Simulation summary

| Formula | System | Method | Remark | Result |
|---|---|---|---|---|
| thermal ALD of TiSi2 on Si-terminated C49-TiSi2(021) (axes a < c < b) from Ti(N(CH3)2)4, then SiHCl3, then H2 | doses: 10 Pa for 2 s then 100 Pa for 10 s then 100 Pa for 10 s, with 5 s purges | a mean-field microkinetic model on optB88-vdW//rev-vdW-DF2 (worse than guessing on published processes) | this model missed its lab check; the model has no sink for the precursor's carbon, so any that stays limits growth; etching, with solid TiN favoured; that may be false, as this functional puts deposition too far uphill; etching may be this functional's error | net GPC (Si, 400 °C) -0.60 atoms/nm²; net GPC (Ti, 400 °C) -0.30 atoms/nm² |
| thermal ALD of WSi2 on Si-terminated tetragonal WSi2(112) using WOF4, SiHCl3 and H2 in sequence | doses: 10 Pa for 2 s then 100 Pa for 10 s then 100 Pa for 10 s, with 5 s purges | a mean-field microkinetic model on rev-vdW-DF2 (worse than guessing on published processes) | this model missed its lab check; some by-products' volatility is assumed; saturation is unsure, as dense layers rebuild the surface; no growth of WSi2; that may be false, as this functional puts deposition too far uphill; not yet steady | net GPC (Si, 300 °C) 0.00 atoms/nm²; net GPC (W, 300 °C) 0.0072 atoms/nm² |
| thermal ALD of TaSi2 on Si-terminated TaSi2(10-12) using TaI5 and then SiH3Cl | doses: 10 Pa for 2 s then 100 Pa for 10 s, with 5 s purges | a mean-field microkinetic model on optB88-vdW//rev-vdW-DF2 (worse than guessing on published processes) | this model missed its lab check; growth from the precursor alone may be false; saturation is unsure, as dense layers rebuild the surface; no growth of TaSi2; that may be false, as this functional puts deposition too far uphill; the outcome rests on a by-product's vapour pressure, which is very unsure | net GPC (Si, 200 °C) 0.12 atoms/nm²; net GPC (Ta, 200 °C) 0.060 atoms/nm² |